When amorphous aluminum silicon oxynitride (Al0.51Si0.49O1.226N0.346) is calculated with r²SCAN+rVV10 (remark: a learned potential made the glass; this method failed its lab check; its conductivities tend to be low), the Allen-Feldman thermal conductivity at 300 K is 1.19 W/(m K) and the thermal diffusivity at 300 K is 0.551 mm²/s.
We ran r²SCAN+rVV10 on a-S0.36Ge0.34Te0.3 (remark: a learned potential made the glass; this method failed its lab check; its conductivities tend to be low) and found that its Allen-Feldman thermal conductivity at 300 K is 0.149 W/(m K) and its thermal diffusivity at 300 K is 0.116 mm²/s.
When amorphous silicon yttrium oxynitride (Si0.75Y0.25O0.938N0.625) is calculated with r²SCAN+rVV10 (remark: a learned potential made the glass; this method failed its lab check; its conductivities tend to be low), the Allen-Feldman thermal conductivity at 300 K is 0.845 W/(m K) and the thermal diffusivity at 300 K is 0.422 mm²/s.
We ran r²SCAN+rVV10 on amorphous silicon-carbon (73 at.% Si and 27 at.% C, mass density 2.223 g cm⁻³) (remark: a learned potential made the glass; this method failed its lab check; its conductivities tend to be low) and found that its Allen-Feldman thermal conductivity at 300 K is 0.697 W/(m K) and its thermal diffusivity at 300 K is 0.415 mm²/s.